Computed values

With ωB97X-D3(BJ), we obtain for gaseous W(SiMe3)F5⁻ (doublet, anion of: pentafluoro(trimethylsilyl)tungsten) a ∠(F–W–Si)_max of 154 deg.
With ωB97X-D3(BJ), we obtain for gaseous W(SiMe3)F5 (name: pentafluoro(trimethylsilyl)tungsten) a ∠(F–W–Si)_max of 137 deg.